We ran DFT (LDA) on Mg-Ti co-doped h-BN-like AlN (16.7% Mg, 16.7% Ti of cation sites), constrained to be planar (ε_xx = ε_yy = +3% referred to the wurtzite phase's (0001) plane, one SQS realization, Al32Mg8Ti8N48) (remark: not checked against measurements) and found that its a-axis lattice parameter is 3.263 Å and its unit-cell dimension along the c axis is 4.231 Å.
When cubic rocksalt (B1) GaN with beryllium and hafnium substituting 4.17% and 4.17% of the cations, respectively (zero stress, one Ga44Be2Hf2N48 special quasirandom structure (SQS)) is calculated with DFT (LDA) (remark: not checked against measurements), the a-axis lattice parameter is 4.200 Å.
When cubic rocksalt (B1) AlN with zinc and germanium substituting 12.5% and 12.5% of the cations, respectively (zero stress, one Al36Zn6Ge6N48 special quasirandom structure (SQS)) is calculated with r2SCAN+rVV10 (remark: not checked against measurements), the a-axis lattice parameter is 4.087 Å.
When a periodic anatase TiO2/ZrO2 (100) heterostructure (2/2 superlattice, fully relaxed, space group P2/c, axes of the ideal anatase cell) is calculated with r2SCAN+rVV10 (remark: not checked against measurements), the cell length a is 3.858 Å, the length of lattice vector b is 3.938 Å, the length of lattice vector c is 10.183 Å, the V/Z is 38.67 Å3 and the largest departure of a unit-cell angle from 90° is 0.8 °.
When Li+Ga co-substituted ZnO in the zinc blende structure (cation site fractions: Li 25%, Ga 25%) (zero stress, one Zn24Li12Ga12O48 special quasirandom structure (SQS)) is calculated with DFT (LDA) (remark: not checked against measurements), the a-axis lattice parameter is 4.432 Å.
When anion-site S-doped (8.33%) layered hexagonal Zn0.67Mg0.33O, constrained flat (zero stress, one Zn32Mg16O44S4 special quasirandom structure (SQS)) is calculated with r2SCAN+rVV10 (remark: not checked against measurements), the a-axis lattice parameter is 3.474 Å and the unit-cell dimension along the c axis is 4.490 Å.
We ran DFT (LDA) on SrZrO3 in the perovskite structure with 1 Mg and 2 La substituting for Zr and Sr, respectively, per 8 f.u. (lowest-energy configuration found, zero stress, space group P1, pseudocubic axes with a ≤ b ≤ c) (remark: not checked against measurements) and found that its cell length a is 4.035 Å, its length of lattice vector b is 4.043 Å, its length of lattice vector c is 4.044 Å, its V/Z is 65.97 Å3, its ⟨B–X–B⟩ angle (B = octahedral cation, X = bridging anion) is 152.7 ° and its largest departure of a unit-cell angle from 90° is 0.8 °.
We ran DFT-r2SCAN on cubic zinc-blende Zn0.67Mg0.33O with Sc substituted on 12.5% of the cation sites and 6.25% of the cation sites left vacant for charge compensation (zero stress, one Zn23Mg16Sc6O48 special quasirandom structure (SQS)) (remark: not checked against measurements) and found that its a-axis lattice parameter is 4.575 Å.
When the polar Pca2₁ phase of Hf0.5Zr0.5O2 with 6.25 cat.% Sr and 12.5 cat.% Ta (zero stress, one Hf13Zr13Ta4Sr2O64 special quasirandom structure (SQS)) is calculated with DFT-HSE06 (remark: not checked against measurements), the a-axis lattice parameter is 5.278 Å, the unit-cell dimension along the b axis is 5.056 Å and the unit-cell dimension along the c axis is 5.111 Å.
We ran r2SCAN+rVV10 on Li-doped zincblende Zn0.67Mg0.33O (4.17% cation substitution) with charge-compensating vacancies on 2.08% of the O sites (zero stress, one Zn30Mg16Li2O47 special quasirandom structure (SQS)) (remark: not checked against measurements) and found that its a-axis lattice parameter is 4.546 Å.
We ran DFT-PBEsol on B-Gd co-doped h-BN-like AlN (4.17% B, 4.17% Gd of cation sites), constrained to be planar (zero stress, one Al44B2Gd2N48 special quasirandom structure (SQS)) (remark: not checked against measurements) and found that its a-axis lattice parameter is 3.295 Å and its unit-cell dimension along the c axis is 4.259 Å.
When sphalerite-type Al0.75Sc0.25N in which compensating vacancies account for 2.08% of the cation positions and 2.08% of the N positions (zero stress, one Al35Sc12N47 special quasirandom structure (SQS)) is calculated with DFT-r2SCAN, the a-axis lattice parameter is 4.498 Å.
We ran DFT-r2SCAN on wz-AlN containing Mg and Hf at overall cation-site fractions of 25% and 25%, with the dopants filling consecutive (0001) cation layers in turn (unstrained Al24Mg12Hf12N48 supercell) (remark: not checked against measurements) and found that its a-axis lattice parameter is 3.269 Å and its unit-cell dimension along the c axis is 5.241 Å.
When rocksalt MgO with 1 Ga_Mg and 1 Li_Mg per 16 f.u. (minimum-energy configuration among those sampled, fully optimized, I4/mmm symmetry, a ≤ b ≤ c in pseudocubic notation) is calculated with r2SCAN+rVV10 (remark: not checked against measurements), the cell length a is 4.178 Å, the length of lattice vector b is 4.178 Å, the length of lattice vector c is 4.182 Å and the V/Z is 18.25 Å3.
We ran DFT-PBEsol on layered hexagonal Al0.75Sc0.25N kept flat, O substituting on 6.25% of the anion sites, with vacancies on 2.08% of the cation sites compensating (ε_xx = ε_yy = +3% referred to the wurtzite phase's (0001) plane, one SQS realization, Al35Sc12N45O3) (remark: not checked against measurements) and found that its a-axis lattice parameter is 3.325 Å and its unit-cell dimension along the c axis is 4.319 Å.
We ran DFT (LDA) on perovskite-type CaTiO3 with 2 Ca replaced by K and 1 O removed, per 8 formula units (min-energy config. found, stress = 0, SG Pm, axes a_pc ≤ b_pc ≤ c_pc) (remark: not checked against measurements) and found that its cell length a is 3.783 Å, its length of lattice vector b is 3.793 Å, its length of lattice vector c is 3.797 Å and its V/Z is 54.48 Å3.